near-interfacial O vacancy in the Al₂O₃/GaAs(001) heterostructure (As-terminated substrate), 1.8 Å into the amorphous Al2O3 from interface 1, the upper As-terminated (001) face of GaAs against Al2O3, at a site bonded to 3 Al | HISS (remark: one site in one model; shallow levels aren't counted) | charge state with the lowest formation energy at every Fermi level in the GaAs gap: 0.00 e
H interstitial near the interface between HfO₂ and Ga-terminated GaAs(001), 0.7 Å into the amorphous HfO2 from interface 2, the lower cation-terminated (001) face of GaAs against HfO2, bonded to 1 O at charge +1, bonded to 1 O at charge -1 | HISS (remark: one site in one model; shallow levels aren't counted) | charge state with the lowest formation energy at every Fermi level in the GaAs gap: 1 e